LAK on r2SCAN geometries run on amorphous In-Zn oxide (In:Zn = 1:3), In atom (bonded to 4 O; to 5 O without the defect; 2.62 Å from the defect) at an O vacancy (charge +2; the missing O was bonded to 4 In; nearest metals In at 2.2 Å, In at 2.5 Å, In at 2.6 Å, In at 2.6 Å and Zn at 2.9 Å) (remark: such values missed their lab check, which had only other elements; a learned potential made the glass) finished: ¹¹⁵In nuclear quadrupole coupling constant (C_Q) = 366 MHz